MoHfO4 (P21/c); r²SCAN+rVV10; modulus of rigidity (G) 116 GPa; Young's modulus of elasticity 303 GPa
Ir16GaCa7O48 (Cm); r²SCAN; modulus of rigidity (G) 45 GPa; Young's modulus of elasticity 117 GPa
Nb12Li11O36 (P1); r²SCAN; modulus of rigidity (G) 66 GPa; Young's modulus of elasticity 164 GPa
In3AuLa2 (Pmm2); r²SCAN+rVV10; modulus of rigidity (G) 37 GPa; Young's modulus of elasticity 94 GPa
RhTi3C2 (P63/mmc); r²SCAN; modulus of rigidity (G) 96 GPa; Young's modulus of elasticity 251 GPa
Mo3Sm2O12 (C2/c); r²SCAN; modulus of rigidity (G) 17 GPa; Young's modulus of elasticity 48 GPa
BeTa4B3 (Amm2); r²SCAN; modulus of rigidity (G) 216 GPa; Young's modulus of elasticity 514 GPa
Cu2CoO3 (Pmmn); r²SCAN; modulus of rigidity (G) 48 GPa; Young's modulus of elasticity 126 GPa
MnVOF5·4H2O (P21); r²SCAN+U+rVV10; modulus of rigidity (G) 18 GPa; Young's modulus of elasticity 42 GPa
Sn2PbAs2 (R-3m); r²SCAN+rVV10; modulus of rigidity (G) 30 GPa; Young's modulus of elasticity 75 GPa
Ga2Co5Tc (I4/mmm); r²SCAN; modulus of rigidity (G) 73 GPa; Young's modulus of elasticity 195 GPa
NdScSb (I4/mmm); r²SCAN; modulus of rigidity (G) 37 GPa; Young's modulus of elasticity 93 GPa
RhTaSi (Pnma); r²SCAN+rVV10; modulus of rigidity (G) 135 GPa; Young's modulus of elasticity 345 GPa
SbAsTe3 (Pnma); r²SCAN+D4; modulus of rigidity (G) 9 GPa; Young's modulus of elasticity 25 GPa
BiAl(BO3)2 (C2); r²SCAN; modulus of rigidity (G) 20 GPa; Young's modulus of elasticity 50 GPa
VOsTe3 (P21/m); r²SCAN+rVV10; modulus of rigidity (G) 22 GPa; Young's modulus of elasticity 54 GPa
Sr3Sb2Te2S4 (R-3m); r²SCAN; modulus of rigidity (G) 18 GPa; Young's modulus of elasticity 46 GPa
Ba2SiS4 (Pnma); r²SCAN; modulus of rigidity (G) 16 GPa; Young's modulus of elasticity 43 GPa
Mo2Ir2PtB5 (Amm2); r²SCAN; modulus of rigidity (G) 120 GPa; Young's modulus of elasticity 317 GPa
Sc5Ge3 (P63/mcm); r²SCAN+rVV10; modulus of rigidity (G) 75 GPa; Young's modulus of elasticity 177 GPa
Mn3Sc2Si (P63/mmc), no spin; r²SCAN; modulus of rigidity (G) 81.6 GPa; Young's modulus of elasticity 211 GPa
Y2CaO4 (Pnma); r²SCAN; modulus of rigidity (G) 64 GPa; Young's modulus of elasticity 159 GPa
AgGa2 (P4/mmm); r²SCAN+rVV10; modulus of rigidity (G) 27 GPa; Young's modulus of elasticity 72 GPa
CdCu2O4 (I41/a); r²SCAN; modulus of rigidity (G) 56 GPa; Young's modulus of elasticity 150 GPa